First-principles data

Compound & Space group & System & Functional & Remark & Result \\
\hline
As2 Ca1 Cu2 & No. 129 & - & DFT-PBEsol & - & volume 17.3 Å³/atom \\
C$_{16}$H$_{16}$N$_{2}$Te$_{4}$ & No. 2 & - & rVV10 & - & volume 12.3 Å³/atom \\
Pb2V3O8 & C2/m & on the lattice of Pb2Ti3O8 & DFT-PBEsol & - & density of states within about 0.4 eV of the Fermi level 0.554 states/eV per atom; spin polarisation near the Fermi level 94.79 %; largest spin moment on one atom 0.824 μB \\
CrFCl2 & Immm & +1% biaxial strain in the (001) plane & r2SCAN+rVV10 & doubtful & mean electron mass 1.19 m_e \\
Cu2 Hg1 S1 Se3 Sn1 & No. 8 & - & vdW-DF-cx & - & volume 24.4 Å³/atom \\
Cu1 In6 Sb2 & No. 189 & P-62m order with 50% unlike pairs & DFT-r2SCAN & - & density of states within about 0.4 eV of the Fermi level 0.421 states/eV per atom \\
C2 Hg1 N2 Se2 & No. 12 & at 1 GPa & HSE06+D3 & - & mean electron mass 0.67 m_e \\
Cr5 Mg1 S8 & No. 216 & - & MACE-MPA-0 (machine-learned potential) & - & volume 18.8 Å³/atom \\
Hf2 S5 Ta1 Te1 & No. 156 & - & DFT (LDA) & - & density of states within about 0.2 eV of the Fermi level 0.370 states/eV per atom \\
Hg4STe3 & P-43m & -0.75% biaxial strain in the (001) plane & SOGGA11-X & - & computed band gap 1.31 eV \\
post-perovskite CaPtO$_{3}$ & - & - & GW (G₀W₀@r2SCAN) & - & computed smallest direct gap 3.092 eV \\
Al1 C2 V1 W2 & No. 194 & - & LAK & doubtful: it includes the strain energy of another functional's geometry & energy of formation -0.18 eV/atom \\
Ag1 Bi1 Cu1 K4 Sb1 & No. 8 & +1.5% uniaxial strain along [001] & evGW@r2SCAN & - & computed band gap 1.95 eV \\
ordered Sb$_{2}$S$_{0.5}$Se$_{0.5}$Te$_{2}$ & - & free-standing 2D crystal, +1% uniaxial strain along a shortest lattice vector & HSE06@PBE & - & computed band gap 1.14 eV \\
Sc4BiS3 & I4/mmm & +2% uniaxial strain along [110] & DFT-r2SCAN & - & density of states within about 0.2 eV of the Fermi level 0.480 states/eV per atom; energy relative to the unstrained cell 2.440 meV/atom; uniaxial stress, positive in tension 1.994 GPa \\
Au2 Pd1 Ta1 & No. 59 & - & LAK & - & computed band gap 0.00 eV \\
As2 La1 Ni1 & No. 129 & -1% biaxial strain in the (001) plane & HISS+SOC & - & computed band gap 0.00 eV \\
Au2CdSnS4 & Pmn21 & on the lattice of Au2CdGeS4 & DFT-PBEsol & - & mean electron mass 0.31 m_e \\
Mn2 Mo1 Ni1 O6 & No. 146 & at 2 GPa & DFT-r2SCAN & doubtful & density of states within about 0.2 eV of the Fermi level 0.410 states/eV per atom; largest spin moment on one atom 4.230 μB \\
Hg3Cd5S7Se & P3m1 & on the lattice of Hg3Zn5S7Se & DFT-PBEsol & - & hole mass (harmonic mean over directions) 0.163 m_e \\
Co4 Ge1 Hf1 Zn2 & No. 123 & - & DFT-PBEsol & - & volume 12.1 Å³/atom \\
Al2 Ga1 N4 Y1 & No. 12 & on the lattice of InGaAl2N4 & vdW-DF & - & computed band gap 1.94 eV \\
C$_{10}$H$_{4}$Br$_{4}$N$_{2}$ & No. 9 & at 6 GPa & HISS & - & computed band gap 4.04 eV \\
F3 In2 & No. 12 & - & AM05 & - & energy of formation -1.97 eV/atom \\